DFT results

Compound, Space group, Case, Functional, Lowest zone-centre optic mode frequency (negative when imaginary) [1/cm]
NbMo2Pt2Al6, Cm, -, PET-OMat-S (machine-learned potential), 61.71
Mn6O, P-31m, -, GGA-PBEsol, 139.5
TbPtP, F-43m, -, PET-OMat-S (machine-learned potential), 118.8
Na3PuO4, Fmmm, +2.4% biaxial strain in the (001) plane, PET-OMat-S (machine-learned potential), 22.70
SrRh2SiGe, P4/nmm, -, HISS, 79.03
MgScIr4, F-43m, -, LDA, -41.38
Ta2Mo5, C2/m, -, GGA-PBEsol, 111.6
PtAg15, P-6m2, -, GFN1-xTB (tight binding), 43.69